First-principles data

Pt₃Ni₅ (I4̄m2, No. 119), at the lattice parameters of Pt₃Pd₅ | r2SCAN | density of states within about 0.2 eV of the Fermi energy: 1.332 states/eV per atom | spin polarization P close to the Fermi level: -81.38 % | maximum site-projected spin moment: 1.011 μB
Rb2YBiS4 (P2/m) | PET-OMAD-S (machine-learned potential) | incompressibility: 43 GPa
D022-TiNi₃ | OFR2 | density of states within about 0.2 eV of the Fermi energy: 0.784 states/eV per atom | mean magnitude of the group velocity on the Fermi surface: 2.222 10⁵ m/s
tetragonal lanthanum vanadate (I4₁/amd, No. 141), ε = +2% along [100], all other strain components zero | PBEsol (remark: doubtful) | mh* (harmonic average over directions): 1.491 mₑ